{"formula": "LiAgGeF6", "sg": "P-31c", "xc": "DFT-r2SCAN", "CBM effective mass [m0]": 0.59}
{"formula": "PtLi2O3", "sg": "#12", "xc": "DFT-r2SCAN", "CBM effective mass [m0]": 1.50}
{"formula": "PtKRbS2", "sg": "#44", "xc": "r2SCAN+rVV10", "CBM effective mass [m0]": 0.78}
{"formula": "NaGa2VO6", "sg": "C2/c", "xc": "DFT-r2SCAN", "CBM effective mass [m0]": 2.80}